Calculated properties

1. gas-phase reaction Pt(CH3)2(CO)2 → Pt(CH3)2(CO) + CO: a collision-limit estimate on PBE0-D3(BJ) with Lindemann falloff (remark: not checked against measurements) log10 of an upper bound on the rate constant in s⁻¹ (300 °C, in 100 Pa of N2) 3.3